Simulation summary

Within PBEsol, a free-standing 2D crystal of W2S3Se (uniaxial ΔL/L0 = -1% along the in-plane direction orthogonal to a shortest lattice vector) is found to have a strain energy per atom of 1.414 meV per atom and a uniaxial stress as force per unit width (positive for tension) of -1.458 N/m.
Ge5SnN8 in Pm (biaxial ε∥ = +0.5%, (100) plane) was studied in PET-OMat-S (machine-learned potential), where its strain energy per atom equals 0.603 meV per atom and its mean in-plane stress (negative in compression) equals 1.417 GPa.
Within PBEsol, MoAg in Cmmm (-1.6% biaxial strain in the (100) plane) (remark: doubtful) is found to have a strain energy per atom of 1.138 meV per atom.
RbC8 in P6/mmm (biaxial ε∥ = -1%, (0001) plane) was studied in PBEsol (remark: doubtful), where its strain energy per atom equals 5.654 meV per atom.
WMo3Te8 in Pmm2 (+2% biaxial strain in the (010) plane) was studied in r2SCAN+rVV10, where its strain energy per atom equals 9.566 meV per atom and its mean in-plane stress (negative in compression) equals 2.924 GPa.
w-BN in P63mc (+2% uniaxial strain along [0001]) was studied in PBEsol, where its strain energy per atom equals 7.118 meV per atom and its uniaxial stress σ (positive in tension) equals 19.45 GPa.
NiAs-type MnSe ((0001) plane strained biaxially by +3%, remaining dimensions unchanged) was studied in SevenNet-l3i5 (machine-learned potential), where its strain energy per atom equals 14.89 meV per atom and its mean in-plane stress (negative in compression) equals 3.996 GPa.
In6La in P4/nbm (+3% [100] uniaxial strain, lateral dimensions fixed) was studied in PET-OMat-S (machine-learned potential), where its strain energy per atom equals 5.081 meV per atom and its uniaxial stress σ (positive in tension) equals 1.840 GPa.
HfOs in Pm-3m (-1% biaxial strain in the (111) plane) was studied in MACE-MPA-0 (machine-learned potential), where its strain energy per atom equals 4.626 meV per atom and its mean in-plane stress (negative in compression) equals -4.344 GPa.
rhombohedral Sb in R-3m (biaxial ε∥ = +2.4%, (0001) plane) was studied in PBE, where its strain energy per atom equals 10.16 meV per atom and its mean in-plane stress (negative in compression) equals 2.076 GPa.
ZB InAs (+1.5% [111] uniaxial strain) was studied in PBEsol, where its strain energy per atom equals 1.668 meV per atom and its uniaxial stress σ (positive in tension) equals 1.280 GPa.
Within AM05, LiInO2 in I41/amd (+2.4% biaxial strain in the (001) plane, other dimensions held) is found to have a strain energy per atom of 11.39 meV per atom and a mean in-plane stress (negative in compression) of 6.295 GPa.